Simulation summary

[PBE+D3(BJ)] WMoS2Te2 (space group P3m1), Cl substituting for S (next to 3 Mo), 1 in 8: unit cell dimension a = 3.311 Å, unit-cell parameter c = 12.84 Å, average bond length at the dopant site (3 nearest neighbors) = 2.496 Å, volume change per atom = 0.422 %
[optB88-vdW] GaIn4Sb5 (space group I-4m2), (100) surface plane, film 9.3 angstroms in thickness (remark: doubtful: it includes the strain energy of another functional's geometry): specific surface energy = 0.47 J m-2
[WC] Pt3TeSSe4, sheet (remark: doubtful: it includes the strain energy of another functional's geometry): formation energy = -0.33 eV atom⁻¹
[PET-OMat-S (machine-learned potential)] In3GaP2As2 (space group R3m), Se substituting for As (next to 3 Ga and 1 In), 1 in 8: energy of substitution = -0.29 eV
[DFT-PBE] CoRh (space group R-3m), (10-10) surface plane, film 6.1 angstroms in thickness: work function = 4.61 eV
[WC] CuAlH4 (space group Cmmm): DOS within ~0.2 eV of EF = 0.019 states/eV per atom
[DFT-r2SCAN] Al2Ti (space group I41/amd): DOS within ~0.4 eV of EF = 0.423 states/eV per atom
[DFT-PBE] AgBeGaS3 (space group P-1), (100) surface plane, film 14.6 angstroms in thickness: ionization potential = 6.21 eV